crystal; symmetry; functional; result
Al3AsSe3; Cm; HSE06+D3; calculated band gap 1.92 eV
lithium-doped ZnTe with a dopant concentration of 10^17 cm⁻³, annealed at 500 °C after growth at 825 °C, an anion share of 1 and a hydrogen partial pressure of 10^−1 bar; -; VASP (PBEsol with hybrid band edges); "log10 of the holes per cm³ 17.42; log10 of the solubility per cm³ 20.74; supersaturation -0.840 eV"
(101) DyLuS3 surface; Pnma; DFT-r2SCAN; surface energy 0.74 J/m²
Ta7Nb2Bi; C2/m; r²SCAN+rVV10; "density 14.52 g/cm³; energy above competing phases 43 meV/atom; cohesive energy 7.43 eV/atom; states at Fermi level 1.07 per eV per atom"
Y2Ni2Sn; Immm; DFT-r2SCAN; "density 6.93 g/cm³; energy above competing phases 19 meV/atom; cohesive energy 4.75 eV/atom; states at Fermi level 0.67 per eV per atom"
Al2O3: α-Al2O3 with 1 C and 1 N added, and 1 Al and 2 O removed, structure 755c89; -; our DFT code (PBEsol); energy from the start -1.16 eV
Mo2N3; C2/m; DFT-r2SCAN; formation energy -0.51 eV per atom
(0001) AgScSe2 surface; R-3m; r²SCAN+rVV10; surface energy 0.58 J/m²
NaMoSbO6; P63; r²SCAN+U; density 4.24 g/cm³
Ba6TeO6(O2)3; R-3; DFT-r2SCAN; magnetic moment 0.00 μB per atom
HfO2: monoclinic HfO2 with 1 Ag, 1 C, 1 O and 1 H added, in charge state +2, structure a72be4; -; our DFT code (PBEsol); energy from the start -4.07 eV
(0001) Na2Zn3PdCl12 surface; P-31m; r²SCAN+rVV10; "semilocal ionisation energy 8.20 eV; semilocal electron affinity 6.26 eV"